Simulation summary

1. C8H16Au2N8Zn (C2/m): r2SCAN+rVV10 computed SOC-corrected minimum direct gap 1.92 eV
2. In2AlCrTe6 (C2/c): r2SCAN+rVV10 mean Bader basin volume V$_{Bader}$ of In 24.3 Å^3, mean Bader basin volume V$_{Bader}$ of Al 7.5 Å^3, mean Bader basin volume V$_{Bader}$ of Cr 13.1 Å^3, mean Bader basin volume V$_{Bader}$ of Te 39.4 Å^3
3. NiTm2BaO5 (Pnma, orthorhombic): r2SCAN+U barium electric field gradient (V$_{zz}$) 10.5 ×10²¹ V/m², EFG asymmetry (Ba) 0.18, magnitude of the Ba quadrupole coupling constant 59.8 MHz, highest Ba NQR frequency 30.1 MHz, nickel electric field gradient (V$_{zz}$) 7.18 ×10²¹ V/m², EFG asymmetry (Ni) 0.00
4. La$_2$Se$_3$ (Pnma): r2SCAN+rVV10 elastic tensor component C$_{11}$ 119 GPa, elastic tensor component C$_{12}$ 41.6 GPa, elastic tensor component C$_{13}$ 50.1 GPa, elastic tensor component C$_{22}$ 117 GPa, elastic tensor component C$_{23}$ 45.4 GPa, elastic tensor component C$_{33}$ 84.6 GPa
5. ZnRa$_2$As$_2$ (Ibam): HSE06 computed direct band gap 1.41 eV, computed E$_{gap}$ with SO coupling 1.24 eV, computed SOC-corrected minimum direct gap 1.24 eV
6. ZnIrNiSc (Pmmm): r2SCAN Sc 3d contribution to N(E$_F$) in states per eV per Sc atom 0.10, Ni 3d contribution to N(E$_F$) in states per eV per Ni atom 0.19, Ir 5d contribution to N(E$_F$) in states per eV per Ir atom 0.10, Zn 3d contribution to N(E$_F$) in states per eV per Zn atom 0.007
7. Y$_5$Sb$_3$S (P6$_3$/mcm): r2SCAN+rVV10 Y–S nearest-neighbor distance 2.78 Å, Y–Sb nearest-neighbor distance 3.10 Å
8. U$_2$LaRb$_3$S$_6$ (C2/m): HSE06 computed bandgap 0.63 eV
9. SnMgAg$_2$Se$_4$ (I$\bar{4}$2m): r2SCAN+rVV10 shifted to the HSE06 gap zero-frequency electronic refractive index 2.66, electronic contribution to the dielectric constant 7.05, RI at 589 nm 2.86, long-wavelength refractive-index anisotropy 0.092, birefringence at 589 nm 0.275, photon energy hν at the 1 per micron onset of direct absorption 1.04 eV
10. Al$_2$In$_2$Ba (I4/mmm): r2SCAN imaginary dielectric function ε$_2$ (interband only) at 0.5 eV 34, imaginary dielectric function ε$_2$ (interband only) at 0.75 eV 26, imaginary dielectric function ε$_2$ (interband only) at 1 eV 22, imaginary dielectric function ε$_2$ (interband only) at 1.25 eV 27, imaginary dielectric function ε$_2$ (interband only) at 1.5 eV 28, imaginary dielectric function ε$_2$ (interband only) at 2 eV 29
11. Ac$_2$RaF$_8$ (C2/m): r2SCAN avg. Bader charge (Ra) 1.79 e, avg. Bader charge (Ac) 2.48 e, avg. Bader charge (F) -0.84 e
12. CaLaCu2Ge4 (Amm2): r2SCAN absorption cross section per particle volume (C$_{abs}$/V) for a small sphere immersed in water, 400 to 700 nm 16 μm²/μm³, absorption cross section per particle volume (C$_{abs}$/V) for a small sphere immersed in water, 700 to 1350 nm 5.6 μm²/μm³
13. AgPd$_6$Ba$_2$B (R$\bar{3}$m): r2SCAN R(450 nm) 49 %, R(550 nm) 51 %, R(633 nm) 55 %, R(650 nm) 55 %
14. Au$_2$NaCs$_2$ (C2/c): r2SCAN Au 5d contribution to N(E$_F$) in states per eV per Au atom 0.016
15. In$_2$Zn$_2$YLa (P$\bar{3}$m1): r2SCAN (remark: metallic, and in good metals electrons carry most of the heat) Pugh's ratio B/G 1.42, longitudinal wave velocity 4.33 km/s, shear-wave speed c$_s$ 2.61 km/s, average speed of sound 2.89 km/s, Debye temperature θ$_D$ 297 K, theoretical minimum κ$_L$ 0.63 W/(m K)
16. Zn$_8$MgCa$_3$ (R3m): r2SCAN (remark: metallic, and in good metals electrons carry most of the heat) Pugh's ratio B/G 1.86, longitudinal wave velocity 4.45 km/s, shear-wave speed c$_s$ 2.49 km/s, average speed of sound 2.77 km/s, Debye temperature θ$_D$ 311 K, theoretical minimum κ$_L$ 0.74 W/(m K)